rev-vdW-DF2//r2SCAN+rVV10 predicts that the etch step *RuO3 + *Cl → RuO3Cl(g) (the Ru is an adatom, and takes Cl from the terrace) on Cl-covered Ru(10-10) (6.5 Cl atoms per nm² on the terrace) (cell area 0.92 nm²) (remark: not checked against measurements; its electronic state is in doubt; r2SCAN+rVV10's magnetism here may be an artefact) has a reaction energy to the adsorbed products, before desorption of -0.52 eV and an E_rxn to the adsorbed product (lowest-energy configuration found) of -0.77 eV.

LDA on r2SCAN+rVV10 geometries predicts that a substrate-free Hf0.5Zr0.5O2 film 6 cation layers thick, cut parallel to the (111) plane of the monoclinic P21/c crystal (Hf and Zr in alternate planes, bare, doped with 1 La for Hf and 1 interstitial H per 49 Å² cell, dopants in the middle layers) (remark: not checked against measurements) has a doping reaction energy (reactants: H2O and hexagonal La2O3, by-product: monoclinic HfO2) of 0.488 eV per La and a magnitude of the change in the vacuum-level step ΔE_vac due to doping of 0.05 eV.

r2SCAN+rVV10 predicts that the etch step (*Ge)(*Si)(*SiH)GeH + H(g) → (*Ge)(*Si)GeH2 + *SiH• (H• breaking the Ge-Si dimer bond, from the Ge side) on (2×1)-reconstructed Si0.5Ge0.5(100) surface with each dimer atom terminated by one hydrogen atom (at a site with one Ge that starts bonded to H at 1.54, Si at 2.40, Si at 2.46 and Ge at 2.44 Å, whose 2.46 Å bond breaks, 1.22 nm² cell) (remark: this method missed its lab check on barriers; for an etchant aimed at that atom, though a free one may go elsewhere; no saddle was found; one random arrangement of the alloy; semilocal DFT tends to lower or remove radicals' barriers) has a kinetic barrier from the starting point of the reaction pathway of 0.00 eV.

LAK on r2SCAN geometries gives a Zn atom (bonded to 4 O; 3.73 Å from the defect) at an O vacancy holding two H (charge 0; as two H on metals; the missing O was bonded to 4 Zn; nearest metals Zn at 1.6 Å, Zn at 2.1 Å, Zn at 2.1 Å, Zn at 2.7 Å and Zn at 3.5 Å) in Ga-Zn-O in the amorphous phase (Ga:Zn at. ratio 1:5) (remark: such values missed their lab check; a learned potential made the glass; includes a lasting rearrangement of the glass; the sign means little, as η is near 1) a C_Q(⁶⁷Zn) of -24.1 MHz.

HSE06 on r2SCAN geometries predicts that BP (F-43m) with C replacing 1.56% of the B atoms (6.7×10²⁰ cm⁻³) (without spin-orbit coupling, periodic arrangement of neutral dopant atoms, undoped bulk r2SCAN cell dimensions) (remark: not checked against measurements) has a doping-induced valence band edge shift (aligned at the host cores) of -0.034 eV, a spectral weight retained by the valence band edge of 99 %, a C contribution to the valence band maximum of 0.4 %, an energy shift of the bottom of the conduction band on doping, with the cores of the host atoms lined up of -0.119 eV, a spectral weight retained by the conduction band edge of 82 % and a CBM weight on C of 3.5 %.

HSE06 on r2SCAN geometries gives an O atom (bonded to 4 Zn; 2.46 Å from the defect) at an O vacancy holding one H (charge -1; as H on metal; the missing O was bonded to 2 In and 2 Zn; nearest metals In at 1.4 Å, In at 2.3 Å, Zn at 2.4 Å, Zn at 3.1 Å and Zn at 3.1 Å) in amorphous multicomponent oxide with In, Ga and Zn cations in a mole ratio of 2:1:3 (remark: such values missed their lab check; a learned potential made the glass; it may ionize in a larger cell; metals trap two of the electrons, and in HSE06 such forms are almost never as stable as charge +1) a ¹⁷O quadrupole coupling constant (C_Q) of 2.86 MHz.

PBEsol + spin-orbit coupling + Landauer transport gives Mo at the Σ9 (221)[1-10] symmetric tilt grain boundary in fcc Ir (substituting for Ir, 1.13 solute atoms per nm²) (remark: the same calculation in r2SCAN missed its lab check on pure metals' clean boundaries; may not be converged) an impurity-induced excess boundary resistance (resistance × area) of 0.048 fΩ m², a specific resistance of 0.720 fΩ m², a mean electron reflectance of 57.4 % and a Landauer conductance per unit area of 0.7976 ×10¹⁵ S/m².

a collision-limit estimate on PBE0-D3(BJ) predicts that the gas-phase reaction CuCp(NCMe) → CuCp + MeCN (NCMe: acetonitrile) (remark: not checked against measurements) has an upper limit of log10 k∞ (k∞ in s⁻¹) at 200 °C of 0.2, an upper limit of log10 k∞ (k∞ in s⁻¹) at 300 °C of 3.2 and an upper limit of log10 k∞ (k∞ in s⁻¹) at 400 °C of 5.3.

PBEsol ΔSCF on r2SCAN+rVV10 geometries gives a Cl atom (in Cl3Ge; bonded to Ge; accepting an H bond from O; one of 3 alike) of reacted GeCl4 (split into Cl3Ge (on Si) and Cl (on Si)) on Si(100)-(2×1) with one OH and one H coadsorbed on each dimer in a non-alternating arrangement along the row (surface concentration Γ = 0.85 nm⁻²) (remark: its lab check passed, but had no case like this; the surface is metastable, as it has a lower form; includes a rearrangement of the slab; other products may be lower) a binding energy Eb of the chlorine 2p3/2 level with respect to the vacuum level of the surface without adsorbates (calibrated to one measured line) of 203.72 eV.

r2SCAN+rVV10 gives a shorted capacitor of wurtzite Al0.67Sc0.33N (0001) between Ir(111) electrodes (8 cation planes thick, ordered alloy with zigzag chains of the rarer cation, fcc Ir strained to fit the film, abrupt single-domain model, polarized from bottom to top, with one N moved from the film's outermost layer into the electrode at the bottom interface, one per 55 Å², neutral cell, planes counted from the interface that the polarization points away from) (remark: not checked against measurements) a local band energy relative to EF in cation plane 7, with the defect minus without of -0.02 eV and a local band energy relative to EF in cation plane 8, with the defect minus without of 0.00 eV.

LDA gives cation-codoped polar orthorhombic Hf0.5Zr0.5O2 containing Sr (3.12% of cation sites) and W (3.12% of cation sites) (zero pressure, single Hf15Zr15SrWO64 SQS realization, uniform (no nucleation or domain walls) switching through the tetragonal phase) (remark: the same calculation in r2SCAN+rVV10 missed its lab check; probably an upper bound; real films switch at far lower fields) an intrinsic Ec from the steepest slope of the path (forward) of 11.7 MV/cm and a homogeneous-switching coercive field from the path's steepest slope, backward of 11.7 MV/cm.

one-shot HSE06 on r2SCAN+rVV10 orbitals and geometries gives a t-HfO2 (101) slab in vacuum (P42/nmc, 6 cation layers) (3.6 × 3.6 × 5.2 Å indexing cell, 2 H2O per face, 2 Hf replaced by Al and 1 missing O per 45 Å² cell, dopants in the middle layers) (remark: not checked against measurements) an Al incorporation energy with corundum as the source and monoclinic HfO2 as the sink of 0.567 eV per Al.

transition-state theory on RPBE with r2SCAN+rVV10's prefactor gives the Ti monomer at an A step (square microfacet) on Ag(111) (remark: the same calculation in r2SCAN+rVV10 missed its lab check on barriers; the adatom is metastable, as it's lower once it enters or rearranges the surface) a periphery-diffusion hopping rate per path along the foot of the step at 25 °C of 8.5e+07 s⁻¹, a periphery-diffusion hopping rate per path along the foot of the step at 100 °C of 7.1e+08 s⁻¹, a periphery-diffusion hopping rate per path along the foot of the step at 250 °C of 8e+09 s⁻¹ and a periphery-diffusion hopping rate per path along the foot of the step at 400 °C of 3.1e+10 s⁻¹.

HSE06 gives B_Si–H near the interface of HfO2/SiO2 on Si0.75Ge0.25(001) biaxially strained to Si (0.0 Å into the Si0.75Ge0.25 from interface 1, its upper (001) face against SiO2) (remark: one site in one model; one charge is only metastable; this method missed its lab check) a Fermi level position above the Si0.75Ge0.25 VBM where the stable charge state changes between 0 and -2 of 1.66 eV.

transition-state theory on r2SCAN+rVV10 with RPBE's prefactor gives a single Bi adatom at a close-packed step of fcc Co(100) (remark: this method missed its lab check on barriers) a step-down hop rate per path at 25 °C of 2.9 s⁻¹, a step-down hop rate per path at 100 °C of 650 s⁻¹, a step-down hop rate per path at 250 °C of 310000 s⁻¹ and a step-down hop rate per path at 400 °C of 9.6e+06 s⁻¹.

PBEsol ΔSCF on r2SCAN+rVV10 geometries gives a C atom (bonded to 3 H and N; C-N 1.45 Å) of intact adsorbed Ti(NMe2)4 on bare, unpassivated (-111) surface of the monoclinic polymorph of ZrO2 (surface concentration Γ = 0.75 nm⁻²) (remark: its lab check passed, but had no case like this) a binding energy Eb of the carbon 1s level with respect to the vacuum level of the surface without adsorbates (calibrated to one measured line) of 290.58 eV.

HSE06 gives B occupying a lattice site of Si with additional H near the interface between a film of Si3N4 and its Si(001) substrate (0.7 Å deep in Si, measured from interface 1) (remark: one site in one model; one charge is only metastable; includes a wider rearrangement of the stack; this method missed its lab check) a thermodynamic charge-state transition energy (+2/+1) from the top of the silicon valence band of -0.02 eV, a thermodynamic charge-state transition energy (+2/0) from the top of the silicon valence band of -0.19 eV, a thermodynamic charge-state transition energy (+1/0) from the top of the silicon valence band of -0.36 eV, a thermodynamic charge-state transition energy (0/-1) from the top of the silicon valence band of 1.58 eV, a thermodynamic charge-state transition energy (0/-2) from the top of the silicon valence band of 1.38 eV and a thermodynamic charge-state transition energy (-1/-2) from the top of the silicon valence band of 1.17 eV.

optB88-vdW//rev-vdW-DF2 gives SiCl4* dissociation into SiCl3* and Cl* on Si-terminated NbSi2(10-12) with 16.3 preadsorbed F atoms per nm² (A = 1.53 nm²) (remark: the same calculation in rev-vdW-DF2 missed its lab check on clean surfaces' barriers; the surface itself rearranges; the layer rearranges into a lower form than its reference; the layer has a lower arrangement that the search missed; the barrier may be too high, as the path starts above the reactants' lowest state; counts from the reactant's rearranged layer; the top may be too high, as its layer is in a higher form than the reactant's; may include a further rebuilding of the surface) a forward activation barrier from the adsorbed reactant of 3.26 eV.

LAK on r2SCAN geometries gives an O atom (of a hydroxyl; neighbours Ga at 2.12 Å (which has 4 O), In at 2.15 Å (6 O), In at 2.24 Å (6 O); H at 0.978 Å; 0.98 Å from the defect) at an O vacancy holding two H (charge +2; as one H on metal and a hydroxyl; the missing O was bonded to 2 In and 2 Ga; nearest metals Ga at 2.0 Å, In at 2.3 Å, Ga at 2.3 Å, In at 3.0 Å and In at 3.3 Å) in In-Ga-O in the amorphous phase (In:Ga at. ratio 1:1) (remark: such values missed their lab check; a learned potential made the glass) a ¹⁷O quadrupole coupling constant (C_Q) of -5.65 MHz and an EFG asymmetry parameter η of 0.48.

r2SCAN predicts that H at a vacancy trap on the Si sublattice of titanium silicocarbide (space group P63/mmc) (H coordination: 3 Ti, incl. E_f(V_Si) vs. elemental Si, H source: H2 gas) (remark: not checked against measurements) has a solution energy E_sol excluding zero-point energy of 1.17 eV and a solution energy E_sol including zero-point energy of 1.23 eV.

PBE0-D3(BJ)/SMD//B3LYP-D4 with no outer waters gives the formation of [Ce(NO3)(H2O)7]²⁺ from [Ce(H2O)8]³⁺ and NO3⁻ in aqueous solution with release of H2O (ligand, in any protonation state: nitrate) (remark: the same calculation in ωB97M-V/SMD missed its lab check; the method's mean absolute error on like measurements is 10.0 log units) a log10 of the association constant at 25 °C of 2.3.

r2SCAN gives Ti-site Re (Re_Ti) in rutile titania (space group P42/mnm) (total magnetic moment 1 μB for q = +2 and 2 μB for q = +1, metastable configuration at q = +1) (remark: depends on the cell's size; the host also self-traps holes; such values missed their lab check) a spectral width of the emission at T = 0 K (h⁺ capture, initial q = +1) of 0.50 eV.

LAK with a full core hole on r2SCAN geometries predicts that an O atom (neighbours Ga at 1.83 Å (which has 4 O), Ga at 1.86 Å (4 O), In at 2.14 Å (6 O)) in amorphous In-Ga-Zn oxide (In:Ga:Zn = 1:2:1) (defect-free, quenched sample 6, 1 eV broadening, energy scale calibrated to ZnO's measured peak) (remark: such values missed their lab check; a learned potential made the glass) has an O K-edge XANES onset energy at σ = 0.25 Mb of 532.32 eV, an E_centroid (O K-edge XAS, 528–548 eV) of 538.78 eV, an O K-edge XAS peak position (1st of 2 peaks) of 535.9 eV and an O K-edge absorption peak energy (2nd of 2 peaks) of 538.3 eV.

RPBE on r2SCAN geometries gives vacancy-mediated migration of K in titanium mononitride (space group Fm-3m) (occupying the Ti lattice site, associated with a missing Ti atom) (remark: the same calculation in r2SCAN missed its lab check) an Ea for diffusion at constant cv of 3.19 eV.